Calculated properties

[PBEsol] Zn2IrAg (I-4m2, #119): resistivity times mean free path, ρλ (mean over directions) = 10.26 10⁻¹⁶ Ω m², resistivity times mean free path, ρλ (in the basal plane) = 12.14 10⁻¹⁶ Ω m², resistivity times mean free path, ρλ (along c) = 7.838 10⁻¹⁶ Ω m², Poisson's ratio (Hill average) = 0.436
[PBEsol] GaLu2 (I4/mmm, #139): resistivity times mean free path, ρλ (mean over directions) = 18.05 10⁻¹⁶ Ω m², resistivity times mean free path, ρλ (in the basal plane) = 14.27 10⁻¹⁶ Ω m², resistivity times mean free path, ρλ (along c) = 38.43 10⁻¹⁶ Ω m², Poisson's ratio (Hill average) = 0.219, longitudinal speed of sound in a polycrystal = 3.527 km/s, transverse speed of sound in a polycrystal = 2.115 km/s
[PBEsol] AuCa2Sb (P4/mmm, #123): resistivity times mean free path, ρλ (mean over directions) = 22.83 10⁻¹⁶ Ω m², resistivity times mean free path, ρλ (in the basal plane) = 46.15 10⁻¹⁶ Ω m², resistivity times mean free path, ρλ (along c) = 11.35 10⁻¹⁶ Ω m², Poisson's ratio (Hill average) = 0.312, longitudinal speed of sound in a polycrystal = 3.482 km/s, transverse speed of sound in a polycrystal = 1.819 km/s
[PBEsol] AuNb2C (R3m, #160): resistivity times mean free path, ρλ (mean over directions) = 9.713 10⁻¹⁶ Ω m², resistivity times mean free path, ρλ (in the basal plane) = 8.813 10⁻¹⁶ Ω m², resistivity times mean free path, ρλ (along c) = 12.20 10⁻¹⁶ Ω m², Poisson's ratio (Hill average) = 0.348, longitudinal speed of sound in a polycrystal = 5.211 km/s, transverse speed of sound in a polycrystal = 2.517 km/s
[r²SCAN] BaSrZn2SiAl (P3m1, #156): resistivity times mean free path, ρλ (mean over directions) = 23.05 10⁻¹⁶ Ω m², resistivity times mean free path, ρλ (in the basal plane) = 15.79 10⁻¹⁶ Ω m²
[PBEsol] GaAlY (P-6m2, #187) (remark: doubtful: it relaxed to a cell whose proportions differ from the given one's by over 8%): resistivity times mean free path, ρλ (mean over directions) = 15.98 10⁻¹⁶ Ω m², resistivity times mean free path, ρλ (in the basal plane) = 19.25 10⁻¹⁶ Ω m², resistivity times mean free path, ρλ (along c) = 11.93 10⁻¹⁶ Ω m², Poisson's ratio (Hill average) = 0.206, longitudinal speed of sound in a polycrystal = 5.538 km/s, transverse speed of sound in a polycrystal = 3.368 km/s
[r²SCAN] TaMoCN (Pmm2) (remark: doubtful): resistivity times mean free path, ρλ (mean over directions) = 57.28 10⁻¹⁶ Ω m²
[PBEsol] Ba2SrMg (P4/mmm): resistivity times mean free path, ρλ (mean over directions) = 28.48 10⁻¹⁶ Ω m², resistivity times mean free path, ρλ (in the basal plane) = 23.05 10⁻¹⁶ Ω m², resistivity times mean free path, ρλ (along c) = 53.86 10⁻¹⁶ Ω m², Poisson's ratio (Hill average) = 0.239, longitudinal speed of sound in a polycrystal = 2.663 km/s, transverse speed of sound in a polycrystal = 1.560 km/s